First-principles data

## Si DB with three O nearest neighbours near the Si(001)/SiO2 interface (model #2), 2.6 Å into the amorphous SiO2 from interface 1, total charge 0, reaction: among the atoms of Si• + HCl, a step that breaks H-Cl and Si-H and forms Si-H and Si-Cl
LC-ωPBE + transition-state theory with a kT/h prefactor results
remark: one path at one site in one model; a more direct path may be much lower; the dangling bond's spin starts on another atom; not checked against measurements
base-10 logarithm of the zero-point-corrected forward rate in s⁻¹ at 125 °C: -1.0
base-10 logarithm of the zero-point-corrected forward rate in s⁻¹ at 400 °C: 4.9
zero-point-corrected log10 of the reverse reaction rate in s⁻¹ at 125 °C: -0.8
zero-point-corrected log10 of the reverse reaction rate in s⁻¹ at 400 °C: 5.0

## an O vacancy near the interface of amorphous SiO2 on amorphous InGaZnO4 (model 2), 3.4 Å into the amorphous InGaZnO4 from interface 2, total charge +2, reaction: H in the O vacancy + H on a nearby anion → the vacancy + H2
HISS + transition-state theory with a kT/h prefactor results
remark: one path at one site in one model; more than one step, with one saddle converged; not checked against measurements
base-10 logarithm of the zero-point-corrected forward rate in s⁻¹ at 125 °C: -8.9
base-10 logarithm of the zero-point-corrected forward rate in s⁻¹ at 400 °C: 0.2

## dangling bond of a carbon antisite (top-layer silicon site, bonded to three carbon atoms) near the polar-face 4H-SiC–SiO2 interface of model 4, 0.9 Å into the 4H-SiC from interface 1, the Si face, (0001), of 4H-SiC against SiO2, total charge +1, reaction: C-H + H on an anion → bare C + H2
HSE06 + transition-state theory with a kT/h prefactor results
remark: one path at one site in one model; the reactants have a lower arrangement; this method missed its lab check
base-10 logarithm of the zero-point-corrected forward rate in s⁻¹ at 125 °C: -9.5
base-10 logarithm of the zero-point-corrected forward rate in s⁻¹ at 400 °C: -0.1

## SiO2 on Si0.75Ge0.25(001) coherently strained to Si, Si dangling bond (backed by two Si and one Ge, a centre of the Pb family) near the interface, 0.9 Å into the Si0.75Ge0.25 from interface 1, total charge 0, reaction: Si-H → bare Si + H on a nearby anion
r2SCAN + transition-state theory with a kT/h prefactor results
remark: one path at one site in one model; the same calculation in HSE06 missed its lab check
base-10 logarithm of the zero-point-corrected forward rate in s⁻¹ at 125 °C: -11.6
base-10 logarithm of the zero-point-corrected forward rate in s⁻¹ at 400 °C: -1.4